Simulation summary

molybdenum on Ru sites in the RuAl(110) / Ta-terminated WC-type TaN(0001) coincidence interface, site of lowest segregation energy, one solute atom per 1.51 nm², near-coincidence match of 6:10 surface cells, in-plane rotation 24.7°, misfit accommodated by straining TaN 1.6% and -0.5%
functional: r²SCAN
remark: an idealized interface, with no sites tried inside the TaN
distance between the molybdenum solute and its closest aluminum neighbor: 2.64 Å
distance between the molybdenum solute and its closest tantalum neighbor: 2.66 Å
distance between the molybdenum solute and its closest ruthenium neighbor: 2.72 Å
Q_Bader(Mo solute): -0.52 e
Mo solute Voronoi volume: 15.3 Å^3